DFT results

formula, symmetry, system, method, work function Φ [eV]
tetragonal Co8Al, I4/mmm, "(110) slab, 10.5 Å film", BLYP, 3.9